When Sn3PbSSeTe2 (I4mm) is calculated with HSE (remark: doubtful: it includes the strain energy of another functional's geometry), the E_mix (ref. Pb4SSeTe2 and Sn4SSeTe2, both P4mm) is 4.208 meV per atom.
We ran HSE on Pb3Sn5S2Se2Te4 (I4mm) (remark: doubtful: it includes the strain energy of another functional's geometry) and found that its E_mix (ref. Pb4SSeTe2 and Sn4SSeTe2, both P4mm) is -2.582 meV per atom.